We ran scalar-relativistic MP2 on a neutral Hf atom interacting with a neutral Tl atom in vacuum (lowest-energy electronic solution found, head-on encounter, energy as E_CM) (remark: not checked against measurements; lacks spin-orbit coupling, which matters here) and found that its apsis of the collision at 1 eV is 2.190 Å, its apsis of the collision at 3 eV is 2.069 Å, its apsis of the collision at 10 eV is 1.838 Å and its apsis of the collision at 100 eV is 1.269 Å.